Crystal, Space group, Case, Theory, Result
Ta3CN2, Amm2, under uniaxial strain of +2.4% in the [100] direction, PET-OMat-S (machine-learned potential), total energy per atom referenced to zero strain 11.58 meV atom⁻¹; uniaxial tensile stress (negative in compression) 12.91 GPa
Ti3MoSi8, C222, +1% biaxial (001) strain at constant perpendicular cell length, CHGNet 0.3.0 (machine-learned potential), total energy per atom referenced to zero strain 2.541 meV atom⁻¹; avg. in-plane stress (+ = tension) 2.676 GPa
Na2Bi2S3Te, Cm, under uniaxial strain of +0.8% in the [100] direction, PET-OMat-S (machine-learned potential), total energy per atom referenced to zero strain 0.212 meV atom⁻¹; uniaxial tensile stress (negative in compression) 0.310 GPa
HfZrNbSe6, -, "2D slab, isotropic in-plane strain of +0.75%", DFT (PBE), total energy per atom referenced to zero strain 1.077 meV atom⁻¹; average in-plane stress (tensile positive) 0.594 N/m